First-principles data

compound; symmetry; system; experimental value; method; cohesive energy [eV per atom]
tetragonal silver indium ditelluride; #122; -; cohesive energy 2.68 eV per atom (heat of atomization); r²SCAN+rVV10; 3.03
diopside (calcium magnesium disilicate); -; -; -; r²SCAN; 6.20
trigonal caesium antimony bromide; #164; -; -; r²SCAN; 2.72
rocksalt magnesium sulphide; #225; -; cohesive energy 185 kcal/mol (298 K); r²SCAN+rVV10; 4.15
NiAs-type PtSn; -; -; -; r²SCAN; 5.04
Ni31Si12; P321; -; -; r²SCAN+rVV10; 5.36
Hg7InS6Cl5; P-1; -; -; r²SCAN+rVV10; 2.35
cubic cadmium(II) oxide; #225; geometry optimized with r2SCAN; cohesive energy 3.2 eV per atom (rocksalt); RPA; 2.99